[RPBE ΔSCF on r²SCAN+rVV10 geometries] bare Ta(110), surface Ta atom (bonded to 10 Ta, and to O of the adsorbate; 0.1 Å above the adsorbate-free surface's top heavy atom; Ta-Ta 2.85 to 3.39 Å, Ta-adsorbate O 2.09 Å) beside intact adsorbed hexafluoroacetylacetone (enol), coverage 0.81 per nm² (remark: its lab check passed, but had no case like this): Ta 4f7/2 binding energy (referenced to the Fermi level, calibrated to one measured line) = 22.45 eV, Ta 4f7/2 relative binding energy (substrate line set to zero) = 0.89 eV
[r²SCAN+rVV10] zinc blende ZnO with Al on 4.17% of the cation sites and compensating vacancies on 2.08% of the cation sites, stress-free, one quasi-random Zn45Al2O48 cell: mean Bader charge on Zn atoms = 1.28 e, mean Bader charge on Al atoms = 2.56 e, mean Bader charge on O atoms = -1.31 e
[r²SCAN ΔSCF on r²SCAN+rVV10 geometries] Si-terminated bare CoSi2(111) surface (outermost trilayer Si-Co-Si), I atom (bonded to Si, and to Co of the surface) of intact adsorbed SiI4, surface coverage 0.91 nm⁻² (remark: its lab check passed, but had no case like this; at best metastable, as a reacted form is lower): I 3d5/2 binding energy (referenced to the Fermi level, calibrated to one measured line) = 620.07 eV
[HSE06 on r²SCAN geometries] interstitial Rh impurity in hydrogenated silicon carbonitride dielectric (amorphous SiCN:H, [H] = 21 at.%), charge state +3, EF at midgap, averaged over the lowest-energy site of each cell (remark: not checked against measurements; the glass is a bond-switching model; the guest binds to a flaw of the glass in some cells): solution energy relative to a free Rh atom = -1.76 eV